Calculated properties

zinc-blende ZnS, substitutional Ge impurity at the S site
functional: r2SCAN
remark: this charge state isn't settled
Bader charge of the Ge atom (defect charge +4): 0.86 e
Bader charge of the Ge atom (defect charge +1): -0.16 e
Bader charge of the Ge atom (defect charge 0): -0.34 e
Bader charge of the Ge atom (defect charge -2): -0.57 e

bare cubic TaN(100), distorted, C atom (bonded to H and 2 C; C-C 1.40 to 1.46 Å) of intact adsorbed Pt(MeCp)Me3, coverage 0.65 per nm²
functional: r2SCAN ΔSCF on r2SCAN+rVV10 geometries
remark: its lab check passed, but had no case like this; the thin slab distorts; the surface is metastable, as it has a lower form; partly dissociated, with a bond stretched by over 18%; the slab is probably too thin, so it may be 0.4 eV off
core-level C 1s binding energy (from the Fermi level, calibrated to one measured line): 284.60 eV

fluorinated β-Ga2O3(010), with 11.6 F per nm², ligand transfer F* + SnCl4 → Cl* + SnFCl3, which hands Cl to a top Ga atom (originally bonded to 3 F and 2 O), 1.37 nm² cell
functional: RPBE//r2SCAN+rVV10
remark: not checked against measurements; the surface is metastable, as it has a lower form
energy of the most strongly bound state found (relative to the separated reactants): -0.09 eV
reaction energy (from the most strongly bound state found to the separated products): 0.17 eV

bare Al(111) surface, one impact of a neutral 25 eV Ar atom, incident along the normal, aimed at a point 0.1 Å from the highest Al atom, on a line that passes 0.10 Å from Al at the top and 1.54 Å from Al 2.5 Å below the top, slab at 0 K
functional: r2SCAN
remark: not checked against measurements; one trajectory, not a mean
lasting energy change (of the relaxed slab and whatever left it, at rest, over the untouched slab and the free projectile): 3.16 eV

reaction Ni(CH2CHCH2)2* → Ni(CH2CHCH2)* + CH2CHCH2* on Ni/Si-terminated NiSi(111) precovered with 1.7 CH2CHCH2 per nm², 1.16 nm² cell
functional: rev-vdW-DF2
remark: the layer rearranges into a higher form than its reference, and a lower one may exist
Ni-C distance in the transition state (breaking bond): 2.78 Å
magnitude of the transition state's imaginary frequency (rigid slab): 152 cm-1
net Bader charge on the adsorbate in the transition state: -1.77 e
zero-point correction to the forward barrier: -0.03 eV

intermediate on the gas-phase potential energy surface for In(CH3)3 + Si2Cl6 → In(SiCl3)(CH3)2 + SiCl3CH3, singlet, whose only reacting bonds are the old Si-Si and the new Si-C
functional: PBE0-D3(BJ)//ωB97X-D3(BJ)
remark: not checked against measurements
enthalpy at 298 K relative to the separated reactants: 31.2 kJ/mol

hexagonal lanthanum oxide (P-3m1), substitutional Ir impurity at the La site
functional: DD-RSH-CAM
emission width at 300 K (hole capture at charge -1): 0.70 eV

m-hafnium oxide, complex of a substitutional S impurity at the O site and a substitutional Sr impurity at the Hf site, charge +1, spin 1/2, on the O site with 3 Hf at a mean 2.08 Å, about C1 symmetry, nucleus: O with 4 Hf at 2.12 to 2.28 Å, 2.8 Å from the atom with the most spin
functional: r2SCAN on HSE06 geometries
remark: this charge is never the stable one
quadrupole coupling eQVzz/h of ¹⁷O: -1.01 MHz
net spin on the atom (in its Voronoi cell): 0.015 electrons

clean AlN(10-10), reaction H2 → H* + H* (dissociative adsorption), 0.93 nm² cell
functional: r2SCAN+rVV10
length of the new H-N bond in the product: 1.02 Å
length of the new H-Al bond in the product: 1.62 Å

amorphous InGaZnO4 slab, bare before 6.0 HCl per nm² were added, recoil ejection of H2O from the surface, kick along the outward normal to the group H2O as a whole, which has 1 O-Ga bond to the surface and whose O lies 1.87 Å below the highest atom, 1.16 nm² cell at 0 K
functional: r2SCAN+rVV10 on r2SCAN geometries
remark: not checked against measurements; a learned potential made the glass
frozen-atom removal energy (to take neutral H2O far away with every atom frozen): 2.89 eV

gaseous SbI2, name: antimony diiodide
functional: binary-encounter-Bethe (BEB) theory on G0W0 levels//ωB97X-D3(BJ)
remark: this method missed its lab check
peak total electron-impact ionization cross section: 16.6 Å²

gaseous AsH(iPr), name: hydrido(isopropyl)arsenic
functional: G0W0@ωB97X-D3(BJ)//ωB97X-D3(BJ)
remark: not checked against measurements
binding energy of occupied level 7 (counted from the highest, with levels of like energy grouped): 13.9 eV
binding energy of occupied level 8 (counted from the highest, with levels of like energy grouped): 14.4 eV
binding energy of occupied level 9 (counted from the highest, with levels of like energy grouped): 15.0 eV
binding energy of occupied level 10 (counted from the highest, with levels of like energy grouped): 15.7 eV
binding energy of occupied level 11 (counted from the highest, with levels of like energy grouped): 18.1 eV
binding energy of occupied level 12 (counted from the highest, with levels of like energy grouped): 18.5 eV